Simulation summary

- HfTiO4 (P-1, No. 2), H interstitial (H_i): HSE (remark: further charges may be stable) emission FWHM at 300 K for hole capture in charge state 0 0.69 eV